HSE06+D3 predicts that C6H9BrN2Se2 in #15 (at the lattice parameters of C6H9BrN2S2) has a nearest-neighbor distance averaged over all atoms of 1.273 Å and a mean distance d_avg of the 2 nearest atoms from the Se site of 1.880 Å. DFT (r2SCAN) gives InMgRbTe2 in #67 (at the lattice parameters of RbMgAuTe2) a nearest-neighbor distance averaged over all atoms of 3.008 Å and a mean distance d_avg of the 2 nearest atoms from the In site of 2.990 Å. DFT (r2SCAN) predicts that Be3Pb3S2Se4 in #8 (under uniaxial strain of +1.5% in the [010] direction, other dimensions fixed) has a nearest-neighbor distance averaged over all atoms of 2.341 Å, a distance from lead to the closest atom in its first coordination shell of 2.695 Å and a maximum first-shell Pb–neighbour separation r_max of 3.121 Å. DFT (r2SCAN) gives Pt2Co2GeSi3 in Pm (+3.6% shear strain between [001] and [010]) a nearest-neighbor distance averaged over all atoms of 2.315 Å, a distance from silicon to the closest atom in its first coordination shell of 2.255 Å and a maximum first-shell Si–neighbour separation r_max of 2.816 Å.